[r2SCAN ΔSCF] amorphous oxide of In and Ga in the atomic ratio 2:1, O atom (of a hydroxyl; neighbours In at 2.09 Å (which has 4 O), In at 2.35 Å (7 O), In at 2.53 Å (6 O); H at 0.974 Å; 0.97 Å from the defect) at interstitial H (charge -1; as a hydroxyl; nearest metals Ga at 2.3 Å, In at 2.4 Å, In at 2.5 Å, In at 2.7 Å and In at 2.8 Å) (remark: a learned potential made the glass; it may ionize in a larger cell; metals trap two of the electrons, and in HSE06 such forms are almost never as stable as charge +1; without the cell's charged background, about 0.2 eV higher per unit of positive charge): ΔBE(O 1s) relative to the O mean in the defect-free film = 0.87 eV
[PBEsol ΔSCF on r2SCAN geometries] rutile GeO2 in P42/mnm, vanadium (V, which isn't a vacancy) on Ge's site, charge +1, atom: O with 1 V at 1.85 Å and 2 Ge at 1.92 to 1.95 Å, 1.9 Å from the defect (remark: such values missed their lab check; less sure, as charge may have moved towards the hole): O 1s core-electron binding energy shift (ΔCEBE) relative to the pristine lattice = 0.10 eV
[HSE06 ΔSCF on r2SCAN geometries] amorphous InGaZnO_x (In/Ga/Zn molar ratio 1/3/2), O atom (neighbours Ga at 1.82 Å (which has 4 O), Zn at 1.87 Å (3 O), Zn at 1.90 Å (4 O); 2.38 Å from the defect) at an O vacancy holding two H (charge 0; as two H on metals; the missing O was bonded to 1 Ga and 3 Zn; nearest metals Zn at 1.7 Å, Zn at 2.0 Å, Ga at 2.3 Å, Zn at 2.9 Å and Ga at 3.2 Å) (remark: not checked against measurements; a learned potential made the glass): ΔBE(O 1s) relative to the O mean in the defect-free film = -1.18 eV
[PBEsol ΔSCF on r2SCAN+rVV10 geometries] α-cristobalite SiO2(101) with 4.9 single silanols per nm², O atom (in C3H9O4Si; bonded to O and Si; accepting an H bond from O) of the adsorbed product of the step O-SiHMe(OEt)* + O3 → O-SiMe(OEt)(OOOH)* (earlier: SiHMe(OEt)2 binds at O-H and loses OEt as EtOH), coverage 0.61 per nm² (remark: not checked against measurements; the product may have lower forms; less sure, as electrons probably drifted into a level that the hole pulls down): O 1s BE shift (reference: O attached to O in O3 vapor) = -3.01 eV
[r2SCAN ΔSCF] sapphire (Al2O3), La_Al-Si_Al pair, charge +1, atom: O with 1 Si at 1.81 Å and 3 Al at 1.89 to 2.07 Å, 1.8 Å from the defect (remark: such values missed their lab check): O 1s core-electron binding energy shift (ΔCEBE) relative to the pristine lattice = 0.58 eV, O 1s BE shift due to initial-state effects, relative to the perfect lattice = 0.73 eV, final-state term of the O 1s CLS (referenced to the defect-free bulk) = -0.15 eV
[r2SCAN ΔSCF on HSE06 geometries] o-phase HfO2(100) on an amorphous Al2O3 layer, O atom (bonded to 3 Al at 1.83 to 1.92 Å and 1 Hf at 2.38 Å; 0.8 Å into the amorphous Al2O3 from the interface) in a stack (remark: atoms' shifts narrowly missed their lab check; one small model of the interface): O 1s core-electron binding energy shift (ΔCEBE), with the a-Al2O3 interior average set to zero = 0.07 eV
[HSE06 ΔSCF on r2SCAN+rVV10 geometries] hydroxylated anatase TiO2(001) slab with 4.7 terminally bound OH per nm² of surface, O atom (bonded to Mo) of intact adsorbed MoO2Cl2, coverage 0.78 per nm² (remark: not checked against measurements; the real surface's full reconstruction is left out): O 1s binding energy shift relative to O bonded to Mo in gas-phase MoO2Cl2 = -1.14 eV
[r2SCAN ΔSCF] amorphous InGaZnO_x (In/Ga/Zn molar ratio 2/1/3), O atom (neighbours Ga at 1.84 Å (which has 4 O), In at 2.11 Å (5 O), In at 2.17 Å (5 O); 2.37 Å from the defect) at an O vacancy holding one H (charge +1; as H on metal; the missing O was bonded to 1 In, 1 Ga and 2 Zn; nearest metals Zn at 1.8 Å, Zn at 1.9 Å, In at 2.2 Å, Ga at 2.3 Å and Zn at 3.4 Å) (remark: not checked against measurements; a learned potential made the glass; without the cell's charged background, about 0.2 eV higher per unit of positive charge): ΔBE(O 1s) relative to the O mean in the defect-free film = 0.37 eV
[r2SCAN ΔSCF] amorphous In-Zn oxide (In:Zn = 2:1), O atom (neighbours In at 2.07 Å (which has 5 O), In at 2.08 Å (6 O), In at 2.14 Å (6 O), Zn at 2.20 Å (5 O)), defect-free, quenched sample 8 (remark: not checked against measurements; a learned potential made the glass): ΔBE(O 1s) relative to the O mean in the defect-free film = -0.55 eV
[PBEsol ΔSCF on r2SCAN+rVV10 geometries] a-InGaZnO4 (6.9 OH/nm²), O atom (in C4H13N2OZr; bonded to H and Zr; accepting an H bond from O) of the adsorbed product of the step O-Zr(NMe2)3* + H2O → O-Zr(NMe2)2(OH)* + HNMe2 (earlier: Zr(NMe2)4 binds at O-H and loses NMe2 as HNMe2), coverage 0.86 per nm² (remark: not checked against measurements; one small patch, and a learned potential made the glass; the surface is metastable, as it has a lower form; the product may have lower forms): O 1s XPS peak shift in binding energy, referenced to O with 2 bonded H neighbours in H2O vapour = -3.91 eV
[LAK ΔSCF on r2SCAN geometries] amorphous InGaZnO_x (In/Ga/Zn molar ratio 5/1/3), O atom (of those within 4 Å) whose 1s level changes most at interstitial H (charge -1) (remark: not checked against measurements; a learned potential made the glass; without the cell's charged background, about 0.2 eV higher per unit of positive charge; some sites include a lasting rearrangement of the glass; most sites probably have a lower form): ΔEB(O 1s) relative to the O average in the defect-free film (mean of the 3 sites coordinated to 1 In, 1 Ga and 2 Zn) = -0.02 eV
[LAK ΔSCF on r2SCAN geometries] amorphous oxide of In and Ga in the atomic ratio 1:5, O atom (neighbours Ga at 1.81 Å (which has 4 O), Ga at 1.82 Å (4 O), In at 2.13 Å (6 O)), defect-free, quenched sample 4 (remark: not checked against measurements; a learned potential made the glass): ΔBE(O 1s) relative to the O mean in the defect-free film = -0.09 eV